trisilylamine adsorbed on amorphous InGaZnO4 with 6.9 OH per nm², undissociated, 0.86 molecules/nm²; r2SCAN+rVV10 (remark: one small patch, and a learned potential made the glass; the surface is metastable, as it has a lower form; at best metastable, as a reacted form is lower in r2SCAN+rVV10); shortest Si(adsorbate)-O(surface) bond length 2.00 Å; minimum H-bond length, surface O-H···N (H···acceptor distance) 1.84 Å; largest Δr(Si–N) upon adsorption 0.136 Å; largest Δr(Si–H) upon adsorption 0.012 Å
adsorbed SiH3 on hydroxylated anatase-TiO2(001), 4.7 terminal OH/nm², undissociated, 0.78 molecules/nm²; r2SCAN+rVV10 (remark: a self-trapped state could be lower; the gap nearly closes, so it's sensitive to the cell and method; the real surface's reconstruction is left out; a bond of the surface opens); shortest Si(adsorbate)-O(surface) bond length 1.66 Å; largest Δr(Si–H) upon adsorption -0.004 Å